First-principles data

Ga2LaPt3 (P6/mmm), (21-32) surface plane / DFT (r2SCAN) / surface formation energy 1.3 J/m²
AlCY (Cmcm), (001) surface plane / vdW-DF3-opt2 / surface formation energy 1.4 J/m²